D023 hafnium trialuminide; DFT (r2SCAN); (ρλ)_max (worst transport axis) 28.9 ×10⁻¹⁶ Ω m²